- C₆H₁₂N₂S₄ (P-1), at 2 GPa: rVV10 (remark: doubtful: the gap is so narrow that the bands may be inverted) electron effective mass m* 0.46 m_0
- carbon dioxide phase III, at 0.5 GPa: rVV10 electron effective mass m* 0.72 m_0